Calculated properties

Crystal  Space group  Theory  Remark  Result
ordered Ge0.875Si0.125  P3m1  rSCAN  doubtful: it includes the strain energy of another functional's geometry  formation energy from the elements 0.0 eV atom⁻¹
minium (Pb3O4)  -  PBEsol  -  hole effective mass (harmonic mean over directions) 1.081 m_0